Calculated properties

Formula, Symmetry, System, Method, Remark, Result, experiment
FeMn2Pt3, P3m1, -, optPBE-vdW, not the ground state, total magnetic moment per atom 1.76 μB per atom, -
HfTa3Zr4, Cmmm, -, MACE-MPA-0 (machine-learned potential), without LO-TO splitting, highest Γ-point phonon frequency 146 cm⁻¹, -
Cd2Hg2S2SeTe, Cm, Cm configuration, PET-OMAD-S (machine-learned potential), -, heat of formation -0.34 eV atom⁻¹, -
C13H9NSe, P212121, at p = 1 GPa, rVV10, without LO-TO splitting, highest Γ-point phonon frequency 3145 cm⁻¹, -
L10 FeNi, P4/mmm, -, LDA, -, mean density of states in a window of roughly ±0.2 eV centred on EF 0.686 states/eV per atom; avg. Fermi velocity vF 4.173 10⁵ m/s; spin polarization P close to the Fermi level -22.08 %; largest local spin magnetic moment μ_spin 2.442 Bohr magnetons, "Fe0.5Ni0.5 (alloy, Fm-3m): ordered moment 2.6 μB (for Fe, neutron diffraction and magnetometry)"
CrVO4-type aluminum phosphate, -, -, LDA, -, computed minimum direct band gap 5.248 eV, -
CoMo2, I4/mcm, uniaxial strain ε = -2.25% along [110], PBEsol, -, mean density of states in a window of roughly ±0.2 eV centred on EF 1.074 states/eV per atom; strain energy 6.158 meV/atom; applied uniaxial stress (σ > 0 for tension) -6.573 GPa, -
Co5Ru2, R-3m, -, SevenNet-0 (machine-learned potential), -, modulus of rigidity (Hill average) 65.31 GPa; polycrystalline Young's modulus (Hill) 181.8 GPa; C11 428.1 GPa; C12 291.6 GPa; C13 160.5 GPa; C33 460.7 GPa, -
Pb3ZnSSe3, Cm, -, HSE06, -, avg. NN distance at the Zn site (6 neighbors) 2.894 Å, -
CS2 (carbon disulfide), P42/mnm, "+2.25% equibiaxial strain in (001), other strain components zero", r²SCAN+D3(BJ), -, computed bandgap 3.27 eV, -
FeNiPd, P-6m2, -, PBEsol, -, total energy with respect to the C2/m structure 59.66 meV/atom; Poisson's ratio (Voigt–Reuss–Hill average) 0.323; longitudinal sound velocity vl (polycrystalline) 5.601 km/s; aggregate shear-wave velocity VS 2.866 km/s; Debye temperature derived from elastic moduli 413.7 K, -
Ag2Au9Cu, Cmmm, at p = 16 GPa, HSE06, -, computed bandgap 0.00 eV, -
BaRh3Sn2, P6/mmm, ε_biax = -2% in the (11-20) plane, PBEsol, doubtful, mean density of states in a window of roughly ±0.2 eV centred on EF 0.329 states/eV per atom; strain energy 13.12 meV/atom, -
CuNb, P4/nmm, -, HSE06, doubtful: it includes the strain energy of another functional's geometry, heat of formation 0.19 eV atom⁻¹, -
Cu2GeS3 (copper germanium sulfide), Imm2, ε_biax = +0.5% in the (001) plane, r²SCAN, -, mean atomic volume 18.4 Å³/atom, -
Bi2Zn, P-3m1, applied [1-100]–[0001] shear of +3.6%, optB88-vdW, -, avg. Fermi velocity vF 6.516 10⁵ m/s; shear stress -0.003 GPa, -
Br6K2Si, I4/m, -, PBEsol, -, static k value 7.7, -
AgCu3Se2, C2/m, -, LDA, -, mean density of states in a window of roughly ±0.4 eV centred on EF 0.144 states/eV per atom, -
BaZrN2, R-3m, +1.6% biaxial strain in the (10-10) plane, MACE-MPA-0 (machine-learned potential), -, strain energy 6.785 meV/atom; half-trace of the in-plane stress tensor (compression negative) 4.040 GPa, -
Bi4Sc5Te, Immm, same cell size and shape as Sc5Bi4Se, PBEsol, -, mean density of states in a window of roughly ±0.2 eV centred on EF 0.295 states/eV per atom, -
In2LaO6Y, P4/mmm, -, WC, doubtful: it includes the strain energy of another functional's geometry, heat of formation -2.13 eV atom⁻¹, -
Ag2HgSeSiTe3, P1, -, WC, doubtful: it includes the strain energy of another functional's geometry, "E − E(Cm order, 67% unlike pairs) 52.34 meV/atom", -
PdY, Cmcm, same cell size and shape as YCu, MACE-MPA-0 (machine-learned potential), -, modulus of rigidity (Hill average) 29.90 GPa; polycrystalline Young's modulus (Hill) 81.15 GPa; Poisson's ratio (Voigt–Reuss–Hill average) 0.357; longitudinal sound velocity vl (polycrystalline) 4.261 km/s; aggregate shear-wave velocity VS 2.010 km/s; Debye temperature derived from elastic moduli 240.7 K, -
Au4CdHf, C2/m, -, HISS, -, mean density of states in a window of roughly ±0.2 eV centred on EF 0.260 states/eV per atom, -
V2Os, P-3m1, -, r²SCAN, -, mean density of states in a window of roughly ±0.2 eV centred on EF 0.586 states/eV per atom; avg. Fermi velocity vF 4.975 10⁵ m/s, -
Hf2Mo3Nb, R-3m, "+2% equibiaxial strain in (0001), other strain components zero", MVS, -, mean density of states in a window of roughly ±0.2 eV centred on EF 0.548 states/eV per atom, -
MgZn2, C2/c, ε_biax = +1.5% in the (001) plane, PBEsol, -, mean density of states in a window of roughly ±0.2 eV centred on EF 0.261 states/eV per atom; strain energy 1.588 meV/atom, -
MgMnO6Te, P312, -, LDA, not the ground state, reciprocal of the direction-averaged inverse hole effective mass 2.962 mₑ; largest local spin magnetic moment μ_spin 2.566 Bohr magnetons, -
IrSn, R-3m, -, HSEsol, -, computed bandgap 0.00 eV, -
V2CrSi6, C222, +2% biaxial strain in the (100) plane, PET-OMat-S (machine-learned potential), -, mean atomic volume 12.9 Å³/atom, -
Ca2ISb, P3m1, -, LDA, -, computed bandgap 1.63 eV, -
Al2CaSb, P4/mmm, -, PBEsol, -, mean density of states in a window of roughly ±0.2 eV centred on EF 0.458 states/eV per atom, -